Calculated properties

Formula  Space group  System  Functional  Remark  Result
near-interface O vacancy in the nitrided SiO2/4H-SiC system on the polar (0001) and (000-1) faces  -  2.0 Å into the amorphous SiO2 from interface 1, the Si face, (0001), of 4H-SiC against nitrided SiO2, at a site bonded to 2 Si  HSE06  one site in one model; the carrier is trapped on other atoms nearby; its rebonding leaves an atom further out short of a bond; this method missed its lab check  effective correlation energy U_eff at charge state +1 0.90 eV
polar orthorhombic (Pca21) ZrO2 with Tm on 6.25% of the cation sites and compensating vacancies on 1.56% of the O sites  -  stress-free, one quasi-random Zr30Tm2O63 cell  HSE06 on r2SCAN+rVV10 geometries  not checked against measurements; 4f levels left out  calculated E_gap (counting any defect levels) 4.84 eV
process H2O2 + GeF2(OH)(OSiH3) → GeF2(OH)(OOH) + SiH3(OH) in the aqueous phase  -  undissociated molecules at 1 mol/L in pure water, no explicit solvent  DLPNO-CCSD(T)/CBS//B3LYP-D4 plus ωB97M-V/SMD solvation  checked against only a few measurements  ΔG at 25 °C 25.8 kJ/mol
amorphous HfO2 with 6.7 OH per nm²  -  Cl atom (bonded to Ge; accepting an H bond from O; one of 3 alike) of intact adsorbed GeCl4, coverage 0.84 per nm²  HSE06 ΔSCF on r2SCAN+rVV10 geometries  its lab check passed, but had no case like this; one small patch, and a learned potential made the glass; at best metastable, as a reacted form is lower  Cl 2p3/2 core-level binding energy (CLBE, from the surface's pre-adsorption vacuum level, aligned to one measured peak) 203.03 eV
gas-phase ligand exchange MoHCp(CO)3 + Al(CH3)3 → Mo(CH3)Cp(CO)3 + AlH(CH3)2  -  -  ωB97X-D3(BJ)  -  length of the newly formed Mo–C bond in the first product 2.29 angstrom; Mayer bond index for the Mo-C bond formed in the first product 0.96; Hirshfeld partial charge on the Mo atom of the first product 0.35 e; interatomic distance R(Al-H) of the newly created bond in the second product 1.59 angstrom; second-product Mayer bond order for the newly created Al–H bond 0.94; q_Hirshfeld(Al) in product 2 0.55 e
reaction CO* → C* + O* on Si-terminated Mo3Si(110) precovered with 3.0 CO per nm²  -  1.35 nm² cell  harmonic transition-state theory on RPBE//rev-vdW-DF2  any barrier to entering the layer is left out  log10 γ (reaction probability per gas-phase collision with the surface, no blocking by the layer, 300 °C) -11.2
amorphous indium-zinc oxide (1:1 In:Zn)  -  Zn atom (with a share of the trapped electrons; neighbours O at 1.86, 1.99 and 2.01 Å; nearest metal In at 2.66 Å; 5.62 Å from the defect) at interstitial H (charge -1; as a hydroxyl; nearest metals In at 2.5 Å, In at 2.7 Å, In at 2.8 Å, In at 2.8 Å and In at 3.1 Å)  HSE06 ΔSCF on r2SCAN geometries  not checked against measurements; a learned potential made the glass; it may ionize in a larger cell; metals trap two of the electrons, and in HSE06 such forms are almost never as stable as charge +1; without the cell's charged background, about 0.2 eV higher per unit of positive charge  ΔBE(Zn 2p) relative to the Zn mean in the defect-free film -0.47 eV
Mo (molybdenum)  Im-3m  ordered alloy with lithium at a site fraction x = 1/16 on the molybdenum sublattice, neutral Mo15Li cell of symmetry Pm-3m, in tension along [100], other stresses relaxed  RPBE  -  true stress in tension at 1% strain 3.09 GPa; true stress in tension at 2.5% strain 7.36 GPa; true stress in tension at 5% strain 13.4 GPa; true stress in tension at 7.5% strain 18.2 GPa; true stress in tension at 10% strain 21.8 GPa; true stress in tension at 12.5% strain 23.6 GPa
CH3CH(CH3)NCHCH3 adsorbed on Al/Cu-terminated θ-CuAl2(101)  -  -  optB88-vdW//rev-vdW-DF2  the same calculation in rev-vdW-DF2 missed its lab check on binding energies  Gibbs free energy change on adsorption (harmonic) at 200 °C and 10 Pa 0.03 eV; Gibbs free energy change on adsorption (harmonic) at 300 °C and 10 Pa 0.32 eV; Gibbs free energy change on adsorption (harmonic) at 400 °C and 10 Pa 0.61 eV
CuCl surface with (110) orientation  -  ligand transfer Cl* + Al(CH3)3 → CH3* + AlCl(CH3)2, which hands CH3 to a top Cu atom (originally bonded to 3 Cl), 1.60 nm² cell  HSE06-D3(BJ)//r2SCAN+rVV10  r2SCAN+rVV10 missed its lab check on barriers; no saddle was found; the product has a lower form; the whole slab distorted, so it may not be the real surface  ΔE‡ relative to the adsorbed state 1.93 eV
aqueous Si-O scission with the H3PO4/H3O⁺ pair as the etchant (Si(OH)2F-OSi(OH)3 cluster for SiO2)  -  3 further explicit waters, etchant at 1 mol/L, its parts already together, associative path  ωB97M-V/SMD//B3LYP-D4  this method missed its lab check  Gibbs free energy of the reactant complex relative to the separated reactants at 25 °C 12.3 kJ/mol; Gibbs free energy of the first transition state (Si-O bond formation) relative to the separated reactants at 25 °C 52.4 kJ/mol; free energy of intermediate 1 (adduct) at 25 °C with respect to the separated reactants 39.6 kJ/mol; G(TS2) − G(separated reactants) for H transfer at 25 °C 63.5 kJ/mol; G(INT2, adduct) − G(separated reactants) at 25 °C 55.3 kJ/mol; relative Gibbs energy of TS3 (Si-O scission, 25 °C, separated reactants = 0) 55.3 kJ/mol
non-crystalline In–Ga–Zn oxide with [In]:[Ga]:[Zn] = 3:1:1  -  O atom (bonded to 2 Ga and 1 Zn; 3.56 Å from the defect) at interstitial H (charge -1; as H on metal; nearest metals In at 1.8 Å, In at 1.9 Å, In at 3.1 Å, In at 3.3 Å and Ga at 3.4 Å)  r2SCAN  such values missed their lab check; a learned potential made the glass; usually not the lowest form at this charge  ¹⁷O quadrupole coupling C_Q (eQV_zz/h) 6.13 MHz; EFG asymmetry parameter η 0.46
N_O defect near the interface between amorphous HfO2 and the amorphous InGaZn4O7 beneath it  -  0.7 Å into the amorphous HfO2 from interface 2, at a site bonded to 3 Hf  HISS  one site in one model; shallow levels aren't counted; the defect moves or rebonds away from this site; includes a wider rearrangement of the stack; a more oxidized form may be more stable; its depth differs with its charge  stable charge state at the VBM of amorphous InGaZn4O7 5 e; q(E_F = E_CBM), a-InGaZn4O7 -1 e
hexagonal indium(III) nitride  -  point defect W_In, charge +3, no free-carrier scattering, averaged over directions  PBEsol (partly with r2SCAN force constants) + T-matrix and Boltzmann transport  the same calculation in r2SCAN missed its lab check on dopants that give free carriers; the defect's scattering is probably a little low; from a small supercell, whose images affect the defect strongly; the host's gap nearly or wholly closes in this functional  κ_ph (T = 300 K, n_def = 1 × 10¹⁷ cm⁻³) 112 W m⁻¹ K⁻¹; lattice component of the thermal conductivity at 300 K with 1 × 10¹⁸ defects per cm³ 109 W m⁻¹ K⁻¹; lattice thermal conductivity (LTC) with 1 × 10^19 defects/cm^3 at T = 300 K 90.2 W m⁻¹ K⁻¹; κ_latt(300 K) at a defect concentration of 1×10²⁰ cm⁻³ 48.9 W m⁻¹ K⁻¹; phonon thermal conductivity at 300 K and a defect density of 1 × 10²¹ cm⁻³ 17.8 W m⁻¹ K⁻¹
reaction of Hf(CH3O)2(NH2)2 with NH3 to form Hf(CH3O)(NH2)3 and CH3OH in the gas phase  -  -  PBE0-D3(BJ)//ωB97X-D3(BJ)  the same calculation in ωB97M-V missed its lab check on activation energies; the saddle lies below the separated products  H(TS) − H(separated reactants) at 298 K on the singlet (S = 0) surface 15.5 kJ/mol
single Mg adatom at a type-A step edge (square microfacet) of Rh(111)  -  -  transition-state theory on PBEsol  the same calculation in r2SCAN+rVV10 missed its lab check on barriers; only a scale, as the barrier is under 3 kT  per-path rate constant for adatom hopping on the terrace at 100 °C 2e+11 s⁻¹; per-path rate constant for adatom hopping on the terrace at 250 °C 4.2e+11 s⁻¹; per-path rate constant for adatom hopping on the terrace at 400 °C 6.2e+11 s⁻¹
hexagonal lanthanum(III) oxide  -  (N_O + Sr_La) complex, charge +3, spin 1/2, on the O site with 4 La at a mean 2.39 Å, about C1 symmetry, nucleus: Sr with 7 O at 2.42 to 2.86 Å and 1 N at 2.66 Å, part of the defect, 2.66 Å from the atom with the most spin  r2SCAN on HSE06 geometries  -  site spin magnetisation (Voronoi-cell integration) 0.000 electrons
bare β-Si3N4(0001)  -  N atom (in C11H22HfN3; bonded to 2 C and Hf) of reacted HfCp(NMe2)3 (split into C11H22HfN3 (on N and Si) and H (on N)), coverage 0.67 per nm²  r2SCAN+rVV10  the surface is metastable, as it has a lower form; other products may be lower  bond distance R(N–C) 1.46 angstrom; bond distance R(N–Hf) 2.09 angstrom; z − z(top heavy atom of the adsorbate-free surface) 4.2 angstrom
bare β-Ga2O3(010)  -  Zr atom (in Cl3Zr; bonded to 3 Cl, and to 3 O of the surface) of reacted ZrCl4 (split into Cl3Zr (on Ga and O) and Cl (on Ga)), coverage 0.73 per nm²  PBEsol ΔSCF on r2SCAN+rVV10 geometries  not checked against measurements; the surface is metastable, as it has a lower form; other products may be lower; less sure for a transition metal in a compound  Zr 3d5/2 core-level shift with respect to Zr bound to 4 Cl atoms in gaseous ZrCl4 -1.84 eV
reaction Sc(Me-amd)Cp2* → Sc(Me-amd)(Cp)* + (Cp)* on Al/Sc-terminated Al3Sc(111) precovered with 2.5 CH3CH(CH2)CH3 per nm²  -  2.03 nm² cell, Me-amd: N,N'-dimethylacetamidinate  rev-vdW-DF2  this method missed its lab check on clean surfaces' barriers; the barrier may be far too high, as the path may not begin at the reactant's lowest pose; the barrier may be far too high, as the top wasn't joined to the reactant; any barrier to entering the layer is left out; no saddle, as the path falls straight to the products  highest energy on the proposed pathway, relative to the vapor-phase reactant 0.02 eV
interfacial Zr in the Rh(111)/Ti-TiN(111) coincidence interface (Ti-terminated TiN)  -  one solute atom per 1.00 nm², matched at 16:13 surface cells, rotated by 13.9°, TiN strained by -0.4% and -0.4%  PBEsol  the same calculation in r2SCAN missed its lab check; an idealized interface, with no sites tried inside the TiN; the conductor would break within itself first  change in Griffith work of interfacial separation per solute atom (Rice-Wang, negative if embrittling), solute on the TiN fracture surface 3.16 eV
V_Si near the interface of coherently strained Si on Si0.75Ge0.25(001)  -  7.4 Å into the Si from interface 1, at a site bonded to 4 Si  r2SCAN  one site in one model; shallow levels aren't counted  energetically favoured charge state with E_F at the top of the Si0.75Ge0.25 valence band 0.00 e; favored charge state under n-type-limit conditions, E_F = E_C of Si0.75Ge0.25 -2 e
cubic gallium antimonide  -  (Si_Sb + V_Sb) complex, in its lowest form at each charge  r2SCAN  one charge would lose its carrier to a band; not checked against measurements  ε(2+/0) − E_v -0.17 eV; pressure coefficient of ε(+2/0) − E_V -133 meV/GPa; linear pressure coefficient of E_CBM − ε(+2/0) 274 meV/GPa
intermediate in the gas-phase ligand-exchange reaction ScCl3 + BBr3 → ScBrCl2 + BBr2Cl  -  singlet, with both the old and the new bonds, off the path  ωB97M-V//ωB97X-D3(BJ)  not checked against measurements  relative enthalpy at 298 K (vs. separated reactants) -71.9 kJ/mol